DFT results

When a surface Si atom (bonded to 4 Co and 3 Si, and to Hf of the adsorbate; 1.5 Å below the adsorbate-free surface's top heavy atom) beside reacted HfI4 (split into HfI3 (on Co and Si) and I (on Co and Si)) on clean Si-Co-Si trilayer-terminated CoSi2(111) (coverage 0.91 per nm²) is calculated with r²SCAN+rVV10 (remark: other products may be lower), the min. Si-Co bond distance is 2.23 angstrom, the maximum Si–Co bond length is 2.31 angstrom, the minimum Si–Si bond length is 2.56 angstrom, the maximum Si–Si bond length is 2.61 angstrom and the Si–Hf bond length to the adsorbate is 3.05 angstrom.